Task: estimate the PET-MAD-S 1.6 (machine-learned potential) result for Zn5S3Se2 in R3m, no. 160 (uniaxially strained by +2% along [1-100]).
Answer: cell volume per atom 21.0 A^3/atom